Computed values

Compound, Space group, System, Method, Result
ScPd2In2, #164, -, r2SCAN, ρ(300 K) 10.0 μΩ-cm
GeSi2Se6, #15, -, "strained cells' levels (r2SCAN, without spin-orbit coupling)", valence-band deformation potential 1.4 eV
Nd2Rh3Al9, #63, -, PBEsol, K_0 123 GPa
(112) Ti2Ni2In surface, #136, spin-restricted, r2SCAN, electron work function 4.09 eV